First-principles data

Task: estimate the transition-state theory on optB88-vdW//r²SCAN+rVV10 result for the reaction [C2H3O2]* + HfI4 → I* + [C2H3O2]HfI3 at a full inhibitor layer of acetic acid (bound by AcOH + OH* → C2H3O2* + H2O; 3.4 per nm²) on amorphous SiO2 with 4.1 OH/nm² (1.45 nm² cell, gas at 10 Pa) (remark: not checked against measurements; one patch of a glass that a learned potential made; the slab has a lower form; with estimated vibrations).
Answer: base-10 logarithm of the unimolecular rate constant from the adsorbed state in s⁻¹ at 250 °C -4.7